reaction IrCp(CO)* → Ir(CO)* + (Cp)* on Ir(100) | rev-vdW-DF2 (remark: this method missed its lab check; an adsorbate's ring lies on the surface, and has nearly left its metal) | energy barrier for the surface reaction from the adsorbed initial state: 0.96 eV
gas-phase ion-pair formation e⁻ + IrCp(CO)(thf) → Ir(CO)(thf)⁺ + Cp⁻ + e⁻, thf: tetrahydrofuran | PBE0-D3(BJ)//ωB97X-D3(BJ) (remark: not checked against measurements) | thermochemical threshold E_th(0 K): 8.30 eV
β-Si3N4(0001) with 6.0 NH2 and 6.0 NH per nm², band of the scissor of NH2 bonded to Hf and Si (mixed with the scissor of NH2 bonded to Hf; scissor of NH2 bonded to Si; 2 modes per cell) at the reacting site after the step N-HfCl(NH2)2* + NH3 → N-Hf(NH2)3* + HCl (earlier: HfCl4 binds at N-H and loses Cl as HCl, then NH3 replaces the grafted group's Cl with NH2, releasing HCl (twice)), 1.5 nm² cell | rev-vdW-DF2 (remark: not checked against measurements; the product may have lower forms) | infrared band strength per cell for out-of-plane polarisation: 2.8 km/mol
SiO2 on the polar faces of 4H-SiC (model 4), added F atom (bonded to 1 Si at 1.61 Å; 0.4 Å into the amorphous SiO2 from the interface at the Si face (0001) of 4H-SiC) at a regular C-C bond with added 2 F (charge 0; 0.4 Å into the 4H-SiC from the interface at the Si face (0001) of 4H-SiC) in a stack | PBEsol ΔSCF on HSE06 geometries (remark: atoms' shifts narrowly missed their lab check; one small model of the interface; a bond of the stack has broken; the named bond stays whole, and another breaks) | F 1s XPS peak position in binding energy (4H-SiC VBM at zero, calibrated to one measured peak): 684.76 eV
(010)-oriented monoclinic ZrO2 between two (001)-oriented TiN electrodes with O added at an areal density of 5.5 nm⁻², added N atom (bonded to 1 N at 1.36 Å, 2 Ti at 2.00 to 2.03 Å and 1 Zr at 2.35 Å; 0.7 Å outside the electrode's outer plane) at N on O's site (0.7 Å outside the electrode's outer plane) in a stack | PBEsol ΔSCF on r2SCAN geometries (remark: atoms' shifts narrowly missed their lab check; one small model of the interface; includes a wider rearrangement of the stack; atoms move off their sites) | N 1s BE (vs. E_F, calibrated to one measured line): 397.68 eV | ΔE_B(N 1s) relative to the electrode-interior average without the defect: 0.28 eV | N 1s ΔBE (initial-state part, ref. mean BE inside the electrode without the defect): 0.03 eV | final-state shift ΔE_final(N 1s) from the defect-free electrode-interior average: 0.25 eV
interstitial F in a TiN(001)/m-HfO2(010)/TiN(001) stack with an excess of 7.5 O per nm², m-HfO2, interface 2, distance to outer electrode plane 10.8 Å, defect density 9.4×10¹³/cm² | LAK (remark: one site in one model) | q at E_F of the electrode: -1 e | Bader electrons gained by the electrode from the defect: -0.34 | Bader charge on F: -0.82 e
GaN (P63mc) with B on 6.25% of the Ga sites (2.7×10²¹ cm⁻³), periodic array of neutral dopants, at the undoped r2SCAN lattice, no spin-orbit coupling | DFT (r2SCAN) (remark: not checked against measurements) | CB velocity ratio (doped/undoped, corrected for zone folding, at the E_F expected for 1 e⁻ per dopant): 0.88 | unfolded conduction-band spectral weight at the Fermi level expected for one electron per dopant: 77 % | boron admixture in the conduction band at the level reached if each dopant gave one electron: 4.8 % | CB weight on replaced host atom (undoped, at E_F for n = N_dopant): 2.2 %
hafnium (No. 194), nickel hopping between interstitial positions | DFT (r2SCAN) | local magnetic moment on Ni in the transition state: 0 μB | V_rel (saddle point): 15.8 Å3 | nearest nickel-hafnium distance at the transition state: 2.22 angstrom
a-InGaZnO (In:Ga:Zn = 1:4:1), O atom (bonded to 3 Ga at 1.84 to 1.96 Å), pristine, quenched model 5 | HSE06 on r2SCAN geometries (remark: such values missed their lab check; a learned potential made the glass) | oxygen-17 quadrupolar coupling C_Q: 5.01 MHz
La,Sc-codoped polar orthorhombic (Pca2_1) ZrO2 with La on 6.25% and Sc on 6.25% of the cation sites and compensating vacancies on 3.12% of the O sites, zero stress, single Zr28La2Sc2O62 SQS, homogeneous polarization switching via Pbcm, O ions crossing the cation planes | r2SCAN+rVV10 (remark: not checked against measurements; a more distorted form of the stress-free polar phase is lower) | ferroelectric switching energy barrier: 125.4 meV per formula unit | relative energy of the reversed state (initial state = 0, dopants not redistributed): -8.0 meV per formula unit | half of the polarisation reversal 2P_s along the c-axis: 68.0 μC cm⁻²
hydroxylated α-Al2O3(0001) surface bearing 15.3 bridging OH per nm², reaction O-H* + Al(iPr)3 → O-Al(iPr)2* + C3H8 (first ligand exchange), computational cell spanning 1.37 nm^2 | RPBE//r2SCAN+rVV10 (remark: not checked against measurements) | energy change on reactant adsorption (adsorbed minus separated): 0.57 eV | energy of the separated products relative to the separated reactants: -1.58 eV | ΔE_rxn (separated reactants → separated products, best site found): -1.61 eV | reaction energy from isolated reactants to adsorbed products (before desorption): -1.32 eV | ΔE_des (gaseous product): -0.25 eV
gaseous Al(OAc)2, name: bis(acetato)aluminium | binary-encounter-Bethe (BEB) theory on G0W0 levels//ωB97X-D3(BJ) (remark: not checked against measurements) | position of the maximum in the electron ionisation cross-section: 84 eV
a-InGaZnO (In:Ga:Zn = 1:3:2), O atom (bonded to 1 In, 2 Ga and 1 Zn; 2.70 Å from the defect) at an O vacancy (charge 0; the missing O was bonded to 1 In and 2 Ga; nearest metals Ga at 1.6 Å, Ga at 1.8 Å, In at 2.5 Å, Ga at 3.0 Å and Zn at 3.2 Å) | LAK on r2SCAN geometries (remark: such values missed their lab check; a learned potential made the glass) | oxygen-17 quadrupolar coupling C_Q: -2.73 MHz
4H-SiC (P63mc), As on Si's site next to interstitial H, on the quasi-cubic site of Si, net spin 0 μB at charge +2 and 1 μB at charge +1, in a metastable form at charge +2 | DD-r2SCAN (remark: one charge is never the lowest (negative U); the pair isn't bound at some charges; one vibration describes it poorly; from an extrapolated curve; such values missed their lab check) | S (q = +1, from the q = +2 geometry): 11
amorphous HfO2 with a surface OH density of 6.7 nm⁻², band of the antisymmetric Hf-O stretch of O bonded to two Hf (mixed with the bend of OH bonded to two Hf; one mode per cell) at the reacting site after the step O-H* + HfCl4 → O-HfCl3* + HCl, slab model with a cell area of 1.2 nm² | r2SCAN+rVV10 (remark: not checked against measurements; one small patch, and a learned potential made the glass; the product may have lower forms) | infrared band strength per cell for out-of-plane polarisation: 47 km/mol
isolated Mo adatom on Al(111) under 3% biaxial tensile strain | r2SCAN+rVV10 (remark: functionals disagree on its spin) | shortest adatom–Al bond length at the global-minimum site: 2.42 angstrom | vertical adatom height in the most favourable adsorption site, referenced to the clean surface's outermost atom: 1.17 angstrom | abs(μ_spin) on the adatom (Hirshfeld, lowest site): 1.43 μB
ZrO2:(La,Mo) in the polar Pca2₁ phase, on 12.5% and 6.25% of cation sites respectively, fully relaxed, one Zr26La4Mo2O64 SQS, uniform switching through the tetragonal P4_2/nmc structure | r2SCAN+rVV10 (remark: the tetragonal structure is distorted) | transition-state cell volume normalised by the number of cation sites: 35.77 Å3 | calculated bandgap energy (at the transition state): 2.27 eV
non-crystalline In-Ga oxide of metal composition In:Ga = 2:1, O atom (bonded to 2 In and 1 Ga; to 3 In and 1 Ga without the defect; 1.72 Å from the defect) at interstitial H (charge -1; as a hydroxyl; nearest metals Ga at 2.4 Å, In at 2.6 Å, Ga at 2.8 Å, In at 3.0 Å and In at 3.1 Å) | DFT (r2SCAN) (remark: such values missed their lab check; a learned potential made the glass; metals trap two of the electrons, and in HSE06 such forms are almost never as stable as charge +1) | oxygen-17 quadrupolar coupling C_Q: 3.39 MHz | EFG asymmetry parameter η: 0.68
perovskite BaTiO3 with 2 K on the Ba site and 1 O vacancy in 8 formula units, lowest-energy configuration found, zero stress, space group Cm, pseudocubic axes with a ≤ b ≤ c | DFT (PBEsol) (remark: not checked against measurements; includes local shifts around the defects) | mean Ti polar displacement along the a axis: 0.093 angstrom | average polar displacement of Ti along b: 0.093 angstrom | mean Ti polar displacement along the c axis: 0.111 angstrom
shorted capacitor of polar (Pca21) Hf0.5Zr0.5O2 (001) on Ti-ended TiN(111) and under Ir(111), 8 cation planes thick, ordered alloy, rock-salt TiN and fcc Ir strained to fit the film, abrupt single-domain model, polarization counted from cubic fluorite, polarized away from the top interface | r2SCAN+rVV10 (remark: the same calculation in HSE06 missed its lab check; the top electrode is strained by up to 6.9%; the film became distorted at an interface) | electron barrier height for polarization directed away from the interface: 2.10 eV | electron barrier Φ_e at the interface with positive bound polarization charge: 0.48 eV | Φ_p (P pointing away from the interface): 2.45 eV | hole injection barrier at the electrode to which the polarization points: 4.07 eV
interstitial C near the interface of HfO2/SiO2 on Si(001) (model 2), 0.1 Å into the amorphous SiO2 from interface 3, the second interface of SiO2 with HfO2, bonded to 2 O + 1 Si at charge +2, bonded to 1 Hf + 1 O + 1 Si at charge -1 | hybrid DFT (HSE06) (remark: one site in one model; a metastable level; includes a wider rearrangement of the stack; not converged with the cell's size; this method missed its lab check) | (+2/+1) charge transition level above the Si VBM: 0.68 eV | thermodynamic transition level (+2/+1), energy below the conduction band minimum of Si: 0.44 eV | (+2/+1) charge transition level above the VBM of amorphous HfO2: 3.43 eV | thermodynamic transition level (+2/+1), energy below the conduction band minimum of amorphous HfO2: 2.13 eV | (+2/+1) charge transition level above the VBM of amorphous SiO2: 4.27 eV | thermodynamic transition level (+2/+1), energy below the conduction band minimum of amorphous SiO2: 3.20 eV
cubic indium oxide, defect pair of a magnesium dopant on an indium site and a zirconium dopant on an indium site, +1 charge state, spin-1/2, at In sites with 6 and 6 O neighbors at average distances of 2.18 and 2.19 Å respectively, near-C1 symmetry | hybrid DFT (HSE06) | spin population summed over all In atoms: -0.03 electrons | spin population summed over all Mg atoms: -0.01 electrons | spin population summed over all O atoms: 1.03 electrons | spin population summed over all Zr atoms: 0.00 electrons
a-InGaZnO (In:Ga:Zn = 2:1:3), O atom (bonded to 1 In, 1 Ga and 2 Zn; to 1 In, 1 Ga and 3 Zn without the defect; 3.12 Å from the defect) at an O vacancy holding two H (charge +2; as one H on metal and a hydroxyl; the missing O was bonded to 2 In and 2 Zn; nearest metals In at 2.1 Å, In at 2.2 Å, Zn at 2.6 Å, Zn at 3.1 Å and Zn at 3.2 Å) | HSE06 on r2SCAN geometries (remark: such values missed their lab check; a learned potential made the glass) | oxygen-17 quadrupolar coupling C_Q: 0.75 MHz
H at the position of one O atom in amorphous Al2O3 between Ru(0001) electrodes, in a-Al2O3, 8.1 Å from the outermost atomic plane of the electrode at interface 1, coordinated by 3 Al, 10.5×10¹³ cm⁻² | DFT (r2SCAN) (remark: one site in one model; includes another atom's leaving its site; the charge is unsure) | q at E_F of the electrode: 1 e
the gas-phase abstraction Ti(CH3)Cl3 + CH3 → Ti(CH3)Cl2 + CH3Cl | PBE0-D3(BJ)//ωB97X-D3(BJ) (remark: the same calculation in ωB97M-V missed its lab check on transition metals' reaction enthalpies) | reaction enthalpy ΔH_r (298 K): 51.5 kJ/mol
solid Fe(C10H14N)2 (C10H14N has SMILES c1cc[c-](CN2CCCC2)c1), molecular crystal, space group Pbcn, 4 formula units per primitive cell | r2SCAN-D4//rev-vdW-DF2 (remark: the same calculation in rev-vdW-DF2 missed its lab check on differences between like compounds) | ΔE_sub (static, no vibrations): 137.6 kJ/mol | ΔH_sub(298 K) estimated as ΔE_static − 2RT: 132.6 kJ/mol | D4 contribution to ΔE_sub (static): 89.4 kJ/mol
polar orthorhombic (Pca21) Hf0.75Zr0.25O2 with Ca on 6.25% of the cation sites and compensating vacancies on 3.12% of the O sites, stress-free, one quasi-random Hf23Zr7Ca2O62 cell | hybrid DFT (HSE06) (remark: not checked against measurements) | calculated bandgap energy (counting any defect levels): 5.14 eV
gaseous PtF6, name: platinum hexafluoride | binary-encounter-Bethe (BEB) theory on G0W0 levels//ωB97X-D3(BJ) (remark: not checked against measurements) | total ionization cross section at an incident electron energy of 15 eV: 0.0507 Å² | total ionization cross section at an incident electron energy of 20 eV: 1.43 Å² | total ionization cross section at an incident electron energy of 30 eV: 5.06 Å² | total ionization cross section at an incident electron energy of 50 eV: 9.09 Å² | total ionization cross section at an incident electron energy of 70 eV: 10.9 Å² | total ionization cross section at an incident electron energy of 100 eV: 11.8 Å²
aluminum nitride, defect pair of a boron dopant on an aluminum site and an yttrium dopant on an aluminum site, charge -1, spin 1/2, about Cs symmetry, nucleus: Al with 4 N at 1.85 to 1.90 Å, 4.6 Å from the atom with the most spin | PBEsol on HSE06 geometries (remark: rough, as it's sensitive to the k-mesh; the isotropic part lacks core polarization) | ²⁷Al isotropic hyperfine coupling constant: 15.9 MHz | b(²⁷Al) = (A_∥ − A_iso)/2: 0.82 MHz
SiH3N(CH3)2 adsorbed on the Cl-precovered (8.5 nm⁻²), Co/Si-terminated CoSi(100) surface, periodic surface cell of 1.17 square nanometres | optB88-vdW//rev-vdW-DF2 (remark: the same calculation in rev-vdW-DF2 missed its lab check on clean surfaces; the surface itself rearranges; an adsorbed state may be short-lived; it may split as it lands; it binds differently on the clean surface) | ΔE_ads relative to the clean surface (positive = weaker adsorption): 1.41 eV
Si on Hf's site near the interface of monoclinic HfO2(001) on amorphous SiO2, 3.9 Å into the monoclinic HfO2 from interface 1, at a site bonded to 7 O, Fermi level at the VBM of monoclinic HfO2, against Si and hcp Hf | hybrid DFT (HSE06) (remark: one site in one model; a hybrid's energy for a metal is a doubtful reference; not checked against measurements) | E_f (q = 0): 4.10 eV | E_f (q = -1): 9.09 eV | E_f (q = -2): 13.95 eV
gallium arsenide, iridium interstitial, charge +2, spin 1/2, about Cs symmetry, nucleus: As with 4 Ga at 2.45 to 2.46 Å, 6.19 Å from the atom with the most spin, mean of 2 alike | hybrid DFT (HSE06) | C_Q(⁷⁵As): 10.2 MHz | EFG asymmetry parameter η: 0.58 | net spin within the atom's Voronoi cell: 0.019 electrons | N_s↑ − N_s↓ in the atom's PAW sphere: 0.002 electrons | p-orbital spin population in the atom's PAW sphere: 0.009 electrons